Calculated properties

rhodium(V) fluoride [C2/c] by r2SCAN+rVV10 (remark: Some of its fitted couplings may be false, so none of these values can be relied on) => Curie–Weiss temperature -7.8 K
CoBr2·4H2O [P2_1/c] by r2SCAN+U+rVV10 => Curie–Weiss temperature -2.5 K
PdTiTeO6 [P-31c] by r2SCAN => Curie–Weiss temperature -133 K
juangodoyite Na2Cu(CO3)2 by r2SCAN+U => Curie–Weiss temperature 9.2 K
K2Fe(SO4)2·6H2O Tutton salt by r2SCAN+U => Curie–Weiss temperature 0.036 K
RbGdNiO3 [Cmcm] by r2SCAN+U => Curie–Weiss temperature -57 K
RbGd2Ag3Te5 [Cmcm] by r2SCAN+rVV10 => Curie–Weiss temperature -10 K
Sr4Y2Cu4Fe2O15 [Fmmm] by r2SCAN => Curie–Weiss temperature -465 K
CaMg2TcN4 [Pmn2_1] by r2SCAN => Curie–Weiss temperature 27 K
Ta2Fe [P-3m1] by r2SCAN (remark: With all its spins parallel, the crystal lies 11 meV per spin above this order in r2SCAN, which is far more than in the model. So its spins don't follow the model, and none of these values can be relied on) => Curie–Weiss temperature 524 K
SrRuO4 [I4_1/amd] by r2SCAN => Curie–Weiss temperature -87 K
Cr2AlB2 [Cmmm] by r2SCAN (remark: With all its spins parallel, the crystal lies 4.6 meV per spin above this order in r2SCAN, which is far more than in the model. So its spins don't follow the model, and none of these values can be relied on) => Curie–Weiss temperature 198 K